GGA-PBEsol predicts that the 180° (110) wall between ferroelectric domains of Pca21 orthorhombic Hf₀.₇₅Zr₀.₂₅O₂ (with the tetragonal pattern reversed and the polar layers in register, cations ordered with one Zr in each 12-atom cell) (remark: not checked against measurements; the path didn't fully converge) has a barrier for the whole wall to move one step (with oxygen crossing the cation plane) of 50.7 mJ/m².